Within transition-state theory on r2SCAN+rVV10 (no better than guessing on published processes), the initial uptake of MoO2Cl2 after the inhibitor butanethiol (100 Pa; a full layer wherever it stays) on Mo native oxide (a-MoO3 model, OH density 4.1 nm⁻²) versus a-HfO2 (OH density 6.7 nm⁻²) (precursor partial pressure 10 Pa) (remark: this method missed its lab check on sticking probabilities; first steps on ideal surfaces, not a film's selectivity; one patch of a glass that a learned potential made; the limits are for a further step that takes 1 s or no time; this approach missed its lab check on selectivity) is found to have a lower-bound estimate of the decadic logarithm of the uptake-rate ratio of oxidised Mo to HfO2 at 250 °C of -5.7 and an upper limit of lg(R_Mo,ox/R_HfO2) at T = 250 °C of 2.5.